{"formula": "Al7N8Y", "sg": "#26", "xc": "DFT (r2SCAN)", "density ρ [g cm⁻³]": 3.61, "energy above the convex hull of competing phases [meV atom⁻¹]": 107, "cohesion energy [eV/atom]": 5.79}
{"formula": "Ni2Ta3W", "sg": "#42", "xc": "DFT (r2SCAN)", "density ρ [g cm⁻³]": 15.51, "energy above the convex hull of competing phases [meV atom⁻¹]": 63, "cohesion energy [eV/atom]": 7.03, "total density of states (TDOS) at EF [per eV per atom]": 0.73}
{"formula": "CoGa3O10Si2", "sg": "#18", "xc": "DFT (r2SCAN)", "density ρ [g cm⁻³]": 4.45, "energy above the convex hull of competing phases [meV atom⁻¹]": 48, "cohesion energy [eV/atom]": 5.46}
{"formula": "IrNaS2", "sg": "#166", "xc": "r2SCAN+rVV10", "density ρ [g cm⁻³]": 6.63, "energy above the convex hull of competing phases [meV atom⁻¹]": 14, "cohesion energy [eV/atom]": 4.56}
{"formula": "Br2Cl14CsMg5Rb5", "sg": "#107", "xc": "r2SCAN+rVV10", "density ρ [g cm⁻³]": 3.15, "energy above the convex hull of competing phases [meV atom⁻¹]": 4, "cohesion energy [eV/atom]": 3.56}
{"formula": "Ge3O8Zn2", "sg": "#212", "xc": "DFT (r2SCAN)", "density ρ [g cm⁻³]": 5.71, "energy above the convex hull of competing phases [meV atom⁻¹]": 5, "cohesion energy [eV/atom]": 4.65, "observed": "density 5.72 g/cm³ (ordered spinel, X-ray density)"}
{"formula": "Ca2Be3SnAs4", "sg": "R-3m", "xc": "r2SCAN+rVV10", "density ρ [g cm⁻³]": 4.44, "energy above the convex hull of competing phases [meV atom⁻¹]": 19, "cohesion energy [eV/atom]": 3.89}
{"formula": "Cr3FeN4", "sg": "#123", "xc": "DFT (r2SCAN)", "density ρ [g cm⁻³]": 6.18, "energy above the convex hull of competing phases [meV atom⁻¹]": 54, "cohesion energy [eV/atom]": 4.92}
{"formula": "NaO5PbV", "sg": "#15", "xc": "r2SCAN+U", "density ρ [g cm⁻³]": 5.35, "energy above the convex hull of competing phases [meV atom⁻¹]": 18}
{"formula": "GaN4Na4V", "sg": "#14", "xc": "DFT (r2SCAN)", "density ρ [g cm⁻³]": 3.06, "cohesion energy [eV/atom]": 3.63}
{"formula": "C3Hf2Tl2Zr2", "sg": "#164", "case": "non-spin-polarized", "xc": "DFT (r2SCAN)", "density ρ [g cm⁻³]": 10.84, "cohesion energy [eV/atom]": 6.43, "total density of states (TDOS) at EF [per eV per atom]": 0.416}
{"formula": "Ca3Al2Si3O12", "sg": "Ia-3d", "xc": "DFT (r2SCAN)", "density ρ [g cm⁻³]": 3.60, "energy above the convex hull of competing phases [meV atom⁻¹]": -28, "cohesion energy [eV/atom]": 6.39, "observed": "density 3.59 g/cm³ (grossularite)"}
{"formula": "bismuth cobaltite", "sg": "#148", "xc": "r2SCAN+U", "density ρ [g cm⁻³]": 7.10, "energy above the convex hull of competing phases [meV atom⁻¹]": 92}
{"formula": "KNb2O5", "sg": "Cmmm", "xc": "DFT (r2SCAN)", "density ρ [g cm⁻³]": 5.07, "energy above the convex hull of competing phases [meV atom⁻¹]": 27, "cohesion energy [eV/atom]": 6.25, "total density of states (TDOS) at EF [per eV per atom]": 0.20}
{"formula": "CaCl8H32MnN16Zn2", "sg": "#10", "xc": "r2SCAN+rVV10", "density ρ [g cm⁻³]": 2.18, "energy above the convex hull of competing phases [meV atom⁻¹]": 154, "cohesion energy [eV/atom]": 3.40}
{"formula": "MoO6Sr3", "sg": "#14", "xc": "DFT (r2SCAN)", "density ρ [g cm⁻³]": 5.32, "energy above the convex hull of competing phases [meV atom⁻¹]": -18, "cohesion energy [eV/atom]": 5.68}